First-principles data

r2SCAN run on Ca₃In₂Ge₃O₁₂ (Ia3̄d) finished: In 5s electron count per atom (filled states) = 0.5, band center ε_5s − E_VBM of occupied In states = -4.89 eV, In 5p electron count per atom (filled states) = 0.7, band center ε_5p − E_VBM of occupied In states = -3.10 eV, Ge 4s electron count per atom (filled states) = 0.6, band center ε_4s − E_VBM of occupied Ge states = -6.48 eV
r2SCAN run on BaRh₂In (P6₃/mmc) finished: In 5p electron count per atom (filled states) = 2.2, band center ε_5p − EF of occupied In states = -2.61 eV
r2SCAN run on LaGeN₂ (C2/c) finished: Ge 4p electron count per atom (filled states) = 1.4, band center ε_4p − E_VBM of occupied Ge states = -3.46 eV, N 2p electron count per atom (filled states) = 4.1, band center ε_2p − E_VBM of occupied N states = -2.59 eV
r2SCAN run on Y4GeN3 (P63/mmc) finished: N 2p electron count per atom (filled states) = 4.2, band center ε_2p − EF of occupied N states = -3.49 eV